## amorphous 1:3:6 indium-gallium-zinc oxide, O atom (bonded to 2 Ga and 1 Zn at 1.82 to 1.94 Å), undefected host, quenched structure no. 8
r2SCAN results
remark: such values missed their lab check; a learned potential made the glass
quadrupole coupling C_Q of ¹⁷O: 4.26 MHz
field-gradient asymmetry η: 0.37

## amorphous ternary oxide containing indium and gallium in a mole ratio of 1 to 2, O atom (bonded to 3 In; to 3 In and 1 Ga without the defect; 2.59 Å from the defect) at interstitial H (charge -1; as a hydroxyl; nearest metals Ga at 2.3 Å, In at 2.5 Å, In at 2.5 Å, In at 2.8 Å and Ga at 3.1 Å)
HSE06 on r2SCAN geometries results
remark: such values missed their lab check; a learned potential made the glass; metals trap two of the electrons, and in HSE06 such forms are almost never as stable as charge +1; includes a lasting rearrangement of the glass
quadrupole coupling C_Q of ¹⁷O: 4.88 MHz

## amorphous ternary oxide containing gallium and zinc in a mole ratio of 1 to 2, O atom (bonded to 2 Ga and 2 Zn; 2.89 Å from the defect) at an O vacancy with one H 2.8 Å away (charge -1; as H on metal; the missing O was bonded to 3 Ga; the metals nearest to the vacant site are Ga at 1.5 Å, Ga at 1.6 Å, Ga at 2.5 Å, Zn at 3.3 Å and Zn at 3.7 Å)
HSE06 on r2SCAN geometries results
remark: such values missed their lab check; a learned potential made the glass; metals trap two of the electrons, and in HSE06 such forms are almost never as stable as charge +1
quadrupole coupling C_Q of ¹⁷O: -3.37 MHz

## amorphous In-Ga-Zn oxide (In:Ga:Zn = 4:1:1), O atom (bonded to 2 In and 1 Ga; 2.92 Å from the defect) at an O vacancy with one H 4.1 Å away (charge -1; as H on metal; the missing O was bonded to 3 In and 1 Ga; the metals nearest to the vacant site are In at 1.6 Å, In at 1.7 Å, In at 2.5 Å, In at 3.3 Å and In at 3.4 Å)
HSE06 on r2SCAN geometries results
remark: such values missed their lab check; a learned potential made the glass; it may ionize in a larger cell; metals trap two of the electrons, and in HSE06 such forms are almost never as stable as charge +1
quadrupole coupling C_Q of ¹⁷O: 4.76 MHz

## amorphous 1:1:2 indium-gallium-zinc oxide, O atom (bonded to 1 Ga and 2 Zn at 1.80 to 1.92 Å), undefected host, quenched structure no. 8
r2SCAN results
remark: such values missed their lab check; a learned potential made the glass
quadrupole coupling C_Q of ¹⁷O: 4.77 MHz
field-gradient asymmetry η: 0.34

## amorphous ternary oxide containing indium and gallium in a mole ratio of 3 to 1, O atom (bonded to 3 In; to 4 In without the defect; 3.48 Å from the defect) at an O vacancy (charge +2; the missing O was bonded to 2 In and 1 Ga; nearest metals In at 2.3 Å, Ga at 2.3 Å, In at 2.4 Å, Ga at 3.2 Å and In at 3.4 Å)
r2SCAN results
remark: such values missed their lab check; a learned potential made the glass; includes a lasting rearrangement of the glass
quadrupole coupling C_Q of ¹⁷O: 4.36 MHz
field-gradient asymmetry η: 0.79

## amorphous In-Ga-Zn oxide (In:Ga:Zn = 2:1:2), O atom (bonded to 4 In at 2.10 to 2.29 Å), defect-free, quenched sample 5
HSE06 on r2SCAN geometries results
remark: such values missed their lab check; a learned potential made the glass
quadrupole coupling C_Q of ¹⁷O: -3.01 MHz

## amorphous 10:1:1 indium-gallium-zinc oxide, O atom (bonded to 3 In and 1 Zn; 2.88 Å from the defect) at an O vacancy holding one H (charge +1; as H on metal; the missing O was bonded to 3 In and 1 Zn; nearest metals In at 2.2 Å, In at 2.3 Å, Zn at 2.7 Å, In at 2.7 Å and Zn at 3.6 Å)
r2SCAN results
remark: such values missed their lab check; a learned potential made the glass
quadrupole coupling C_Q of ¹⁷O: 3.03 MHz
field-gradient asymmetry η: 0.87

## amorphous Ga-Zn oxide (Ga:Zn = 1:5), O atom (bonded to 1 Ga and 3 Zn; 2.59 Å from the defect) at an O vacancy (charge +2; the missing O was bonded to 1 Ga and 2 Zn; nearest metals Zn at 2.0 Å, Zn at 2.7 Å, Ga at 2.7 Å, Zn at 2.8 Å and Zn at 3.0 Å)
HSE06 on r2SCAN geometries results
remark: such values missed their lab check; a learned potential made the glass; includes a lasting rearrangement of the glass
quadrupole coupling C_Q of ¹⁷O: 3.35 MHz

## amorphous ternary oxide containing indium and gallium in a mole ratio of 1 to 5, O atom (bonded to 3 Ga; 3.65 Å from the defect) at interstitial H (charge -1; as H on metal; nearest metals Ga at 1.5 Å, Ga at 2.7 Å, Ga at 2.9 Å, In at 3.2 Å and Ga at 3.3 Å)
LAK on r2SCAN geometries results
remark: such values missed their lab check; a learned potential made the glass; usually not the lowest form at this charge; includes a lasting rearrangement of the glass
quadrupole coupling C_Q of ¹⁷O: 5.39 MHz

## amorphous 2:1:3 indium-gallium-zinc oxide, O atom (bonded to 2 Ga and 1 Zn; 3.23 Å from the defect) at interstitial H (charge +1; as a hydroxyl; nearest metals Ga at 2.4 Å, Zn at 2.6 Å, Zn at 2.7 Å, In at 2.7 Å and Ga at 3.0 Å)
LAK on r2SCAN geometries results
remark: such values missed their lab check; a learned potential made the glass
quadrupole coupling C_Q of ¹⁷O: 3.43 MHz

## amorphous ternary oxide containing gallium and zinc in a mole ratio of 1 to 1, O atom (bonded to 3 Ga at 1.85 to 1.89 Å), undefected host, quenched structure no. 6
HSE06 on r2SCAN geometries results
remark: such values missed their lab check; a learned potential made the glass
quadrupole coupling C_Q of ¹⁷O: 6.53 MHz

## amorphous 1:4:1 indium-gallium-zinc oxide, O atom (bonded to 3 Ga; 2.84 Å from the defect) at interstitial H (charge -1; as H on metal; nearest metals Ga at 1.6 Å, Zn at 2.4 Å, Ga at 2.8 Å, Zn at 2.9 Å and Ga at 3.0 Å)
r2SCAN results
remark: such values missed their lab check; a learned potential made the glass; usually not the lowest form at this charge; the sign means little, as η is near 1
quadrupole coupling C_Q of ¹⁷O: 3.87 MHz
field-gradient asymmetry η: 0.95

## amorphous ternary oxide containing gallium and zinc in a mole ratio of 2 to 1, O atom (neighbours Zn at 1.90 Å (which has 4 O), Zn at 1.92 Å (4 O), Zn at 2.02 Å (5 O), Zn at 2.16 Å (5 O); 3.2 Å from the defect) at interstitial H (charge -1; as H on metal; nearest metals Zn at 1.7 Å, Ga at 1.7 Å, Ga at 3.2 Å, Ga at 3.3 Å and Ga at 3.4 Å)
LAK on r2SCAN geometries results
remark: such values missed their lab check; a learned potential made the glass; usually not the lowest form at this charge; includes a lasting rearrangement of the glass
quadrupole coupling C_Q of ¹⁷O: 2.32 MHz
field-gradient asymmetry η: 0.19

## amorphous 3:2:1 indium-gallium-zinc oxide, O atom (bonded to 3 In and 1 Ga at 1.98 to 2.31 Å), undefected host, quenched structure no. 5
HSE06 on r2SCAN geometries results
remark: such values missed their lab check; a learned potential made the glass
quadrupole coupling C_Q of ¹⁷O: 1.94 MHz

## amorphous Ga-Zn oxide (Ga:Zn = 5:1), O atom (bonded to 3 Ga at 1.85 to 1.89 Å), defect-free, quenched sample 5
HSE06 on r2SCAN geometries results
remark: such values missed their lab check; a learned potential made the glass
quadrupole coupling C_Q of ¹⁷O: 5.73 MHz

## amorphous ternary oxide containing indium and gallium in a mole ratio of 2 to 1, O atom (bonded to 2 In and 1 Ga; 3.97 Å from the defect) at an O vacancy holding one H (charge +1; as H on metal; the missing O was bonded to 4 In; nearest metals In at 2.1 Å, In at 2.1 Å, In at 2.4 Å, In at 2.5 Å and Ga at 3.4 Å)
LAK on r2SCAN geometries results
remark: such values missed their lab check; a learned potential made the glass
quadrupole coupling C_Q of ¹⁷O: 4.72 MHz

## amorphous InGaZnO$_{4}$ cooled from the melt at 3 K/ps, O atom (bonded to 2 In, 1 Ga and 1 Zn at 1.83 to 2.33 Å), undefected host, quenched structure no. 6
HSE06 on r2SCAN geometries results
remark: such values missed their lab check; a learned potential made the glass
quadrupole coupling C_Q of ¹⁷O: -2.79 MHz

## amorphous ternary oxide containing indium and zinc in a mole ratio of 2 to 1, O atom (bonded to 3 In and 1 Zn at 1.93 to 2.20 Å), undefected host, quenched structure no. 5
HSE06 on r2SCAN geometries results
remark: such values missed their lab check; a learned potential made the glass
quadrupole coupling C_Q of ¹⁷O: 0.79 MHz

## amorphous 5:1:6 indium-gallium-zinc oxide, O atom (bonded to 1 In, 1 Ga and 1 Zn; 3.42 Å from the defect) at interstitial H (charge -1; as a hydroxyl; nearest metals Zn at 2.4 Å, Zn at 2.4 Å, Zn at 2.4 Å, Ga at 2.6 Å and In at 2.7 Å)
LAK on r2SCAN geometries results
remark: such values missed their lab check; a learned potential made the glass; it may ionize in a larger cell; metals trap two of the electrons, and in HSE06 such forms are almost never as stable as charge +1; includes a lasting rearrangement of the glass
quadrupole coupling C_Q of ¹⁷O: 3.70 MHz

## amorphous In2O3, O atom (bonded to 3 In; 3.49 Å from the defect) at interstitial H (charge -1; as a hydroxyl; nearest metals In at 2.7 Å, In at 2.8 Å, In at 2.9 Å, In at 3.2 Å and In at 3.7 Å)
HSE06 on r2SCAN geometries results
remark: such values missed their lab check; a learned potential made the glass; metals trap two of the electrons, and in HSE06 such forms are almost never as stable as charge +1
quadrupole coupling C_Q of ¹⁷O: 5.22 MHz

## amorphous ternary oxide containing indium and zinc in a mole ratio of 1 to 3, O atom (neighbours Zn at 1.97 Å (which has 4 O), Zn at 2.00 Å (4 O), Zn at 2.03 Å (4 O), Zn at 2.15 Å (4 O); 2.53 Å from the defect) at an O vacancy (charge +2; the missing O was bonded to 4 Zn; nearest metals Zn at 2.2 Å, Zn at 2.4 Å, Zn at 2.5 Å, Zn at 2.8 Å and Zn at 3.5 Å)
HSE06 on r2SCAN geometries results
remark: such values missed their lab check; a learned potential made the glass
quadrupole coupling C_Q of ¹⁷O: -2.20 MHz
field-gradient asymmetry η: 0.64

## amorphous In-Zn oxide (In:Zn = 5:1), O atom (bonded to 4 In; 3.97 Å from the defect) at an O vacancy holding two H (charge 0; as two H on metals; the missing O was bonded to 3 In; nearest metals In at 2.0 Å, In at 2.1 Å, In at 2.2 Å, In at 3.3 Å and Zn at 3.3 Å)
LAK on r2SCAN geometries results
remark: such values missed their lab check; a learned potential made the glass
quadrupole coupling C_Q of ¹⁷O: -1.54 MHz

## a-Ga$_{2}$O$_{3}$, O atom (bonded to 3 Ga; 2.62 Å from the defect) at an O vacancy holding one H (charge -1; as H on metal; the missing O was bonded to 3 Ga; nearest metals Ga at 1.5 Å, Ga at 1.7 Å, Ga at 2.0 Å, Ga at 3.1 Å and Ga at 3.3 Å)
r2SCAN results
remark: such values missed their lab check; a learned potential made the glass; metals trap two of the electrons
quadrupole coupling C_Q of ¹⁷O: 6.46 MHz
field-gradient asymmetry η: 0.23

## amorphous 2:3:1 indium-gallium-zinc oxide, O atom (bonded to 1 In and 2 Ga; 3.22 Å from the defect) at an O vacancy (charge +2; the missing O was bonded to 2 In and 2 Zn; nearest metals In at 1.8 Å, Zn at 2.0 Å, Zn at 2.3 Å, In at 3.0 Å and Ga at 3.3 Å)
LAK on r2SCAN geometries results
remark: such values missed their lab check; a learned potential made the glass
quadrupole coupling C_Q of ¹⁷O: 4.99 MHz

## amorphous 1:1:4 indium-gallium-zinc oxide, O atom (bonded to 1 In and 3 Zn; 3.81 Å from the defect) at interstitial H (charge -1; as H on metal; nearest metals Zn at 1.9 Å, In at 1.9 Å, Zn at 2.2 Å, Zn at 2.5 Å and Zn at 3.2 Å)
HSE06 on r2SCAN geometries results
remark: such values missed their lab check; a learned potential made the glass; usually not the lowest form at this charge; includes a lasting rearrangement of the glass
quadrupole coupling C_Q of ¹⁷O: -2.47 MHz

## amorphous 2:1:1 indium-gallium-zinc oxide, O atom (bonded to 2 In and 1 Zn; 3.06 Å from the defect) at an O vacancy with one H 3.4 Å away (charge -1; as H on metal; the missing O was bonded to 3 In and 1 Zn; the metals nearest to the vacant site are Ga at 1.6 Å, In at 1.7 Å, In at 2.4 Å, Zn at 3.0 Å and In at 3.6 Å)
r2SCAN results
remark: such values missed their lab check; a learned potential made the glass; metals trap two of the electrons, and in HSE06 such forms are almost never as stable as charge +1
quadrupole coupling C_Q of ¹⁷O: 4.16 MHz
field-gradient asymmetry η: 0.52